DFT (r2SCAN) run on Sn2Sc6B (Fm-3m) finished: magnetic moment on the scandium atom = 0.18 μB, magnetic moment on the tin atom = -0.04 μB, magnetic moment on the boron atom = -0.12 μB